First-principles data

Formula, Symmetry, System, Functional, Shortest interatomic distance from Ni in the bulk crystal (charge state -1) [Å], "Lowdin charge of Ni, bulk defect in charge state -1 [e]", Hirshfeld-projected atomic moment of nickel in the bulk for defect charge -1 [μB]
cubic indium(III) phosphide (InP), F-43m, "In-site Ni at a perfect (undissociated) screw dislocation, Burgers vector 1/2⟨110⟩, line along ⟨110⟩, core structure: glide set, reconstructed with a double period, one defect per 16.7 Å of line", r2SCAN, 2.32, 0.86, 1.29